DFT results

1. Ga atom dissolved interstitially in amorphous NbN, relaxed from the largest voids, mean over sites: r2SCAN meta-GGA (remark: a learned potential made the glass) Bader charge of Ga at the saddle point of the lowest-barrier hop 0.38 e, Bader atomic volume of Ga at the saddle point of the lowest-barrier jump 14.5 Å^3, μ(Ga) at the saddle point, lowest-barrier hop 0 μB, distance from Ga to its nearest atom at the easiest hop's saddle 2.00 Å
2. hydroxylated β-Ga2O3(010), with 5.8 terminal OH and 5.8 bridging OH per nm², Ga atom (in C4H10Ga; bonded to 2 C, and to 2 O of the surface) of the adsorbed product of the step O-H* + GaEt3 → O-GaEt2* + C2H6, coverage 0.73 per nm²: r2SCAN on r2SCAN+rVV10 geometries (remark: the product may have lower forms) ground-state Bader charge of Ga 1.48 e, final-state partial charge on Ga from Bader analysis, including the charge of the core hole 1.78 e, Bader electron gain ΔN of the adsorbate in response to core ionization (overestimates the transferred charge) 0.26
3. Ti2CN in I41/amd, Ga hopping between interstitial positions, an ordered alloy: r2SCAN meta-GGA Bader charge of Ga in the lowest-energy configuration -0.41 e, μ(Ga) in the lowest-energy state 0 μB, ground-state relaxation volume 21.0 Å^3, shortest Ga–C interatomic distance in the most stable configuration 1.87 Å, shortest Ga–Ti interatomic distance in the most stable configuration 2.33 Å
4. bare GaAs(110), surface Ga atom (bonded to 3 As, and to F of the adsorbate; 0.2 Å below the adsorbate-free surface's top heavy atom) beside reacted F2 (split into F (on As) and F (on Ga)), coverage 0.74 per nm²: r2SCAN on r2SCAN+rVV10 geometries (remark: other products may be lower) ground-state Bader charge of Ga 1.07 e, final-state partial charge on Ga from Bader analysis, including the charge of the core hole 1.10 e
5. alpha-quartz SiO2(0001) bearing 9.7 geminal silanol groups per square nanometer, Ga atom (bonded to 3 Cl, and to O of the surface) of intact adsorbed GaCl3, coverage 0.70 per nm²: r2SCAN on r2SCAN+rVV10 geometries ground-state Bader charge of Ga 1.66 e, final-state partial charge on Ga from Bader analysis, including the charge of the core hole 1.98 e, Bader electron gain ΔN of the adsorbate in response to core ionization (overestimates the transferred charge) 0.13
6. Mo3Si in Pm-3n, Ga interstitial: r2SCAN meta-GGA partial charge on gallium from Bader analysis -0.74 e, local magnetic moment on Ga 0 μB, defect relaxation volume 21.1 Å^3, nearest Ga–Si separation 2.12 Å, nearest Ga–Mo separation 2.43 Å
7. zincblende GaP in F-43m, Si replacing Ga neighboring O replacing P, charge 0: r2SCAN meta-GGA Bader atomic charge at a single Ga site (distance to defect centre: 2.4 Å) 1.03 e, average partial charge from Bader analysis of 2 gallium atoms 2.8 Å away from the defect center 0.62 e, 2-atom average QTAIM charge for the lower-valued of 2 kinds of P site 3.0 Å from the defect centre -1.06 e, P QTAIM charge (single atom, 3.0 Å from the defect centre, higher-valued of 2 site types there) -0.98 e, average partial charge from Bader analysis of 4 phosphorus atoms 3.7 Å away from the defect center -0.79 e, average partial charge from Bader analysis of 2 gallium atoms 3.9 Å away from the defect center 0.80 e
8. RuTi in Pm-3m, Ga replacing Ru: r2SCAN meta-GGA partial charge on gallium from Bader analysis -0.72 e, local magnetic moment on Ga 0 μB, defect relaxation volume 1.9 Å^3, nearest Ga–Ti separation 2.69 Å, nearest Ga–Ru separation 3.04 Å